Simulation summary

According to HSE06 hybrid DFT, Sc on Hf's site next to Si on Hf's site in monoclinic HfO2 (space group P21/c) (charge 0, spin 1/2, about C1 symmetry, nucleus: Sc with 6 O at 2.05 to 2.27 Å, part of the defect, 3.04 Å from the atom with the most spin) (remark: a lower, rearranged state exists) has a net spin on the atom (in its Voronoi cell) of 0.002 electrons.
According to r²SCAN on HSE06 geometries, S on C's site next to Ti on Si's site in 4H-SiC (space group P63mc) (4H polytype, charge +1, spin 1/2, on the quasi-cubic site of C and the quasi-cubic site of Si, about Cs symmetry, nucleus: C with 3 Si at 1.83 to 1.84 Å and 1 Ti at 2.04 Å, 2.04 Å from the atom with the most spin, mean of 2 alike) (remark: not fully relaxed) has a net spin on the atom (in its Voronoi cell) of 0.028 electrons.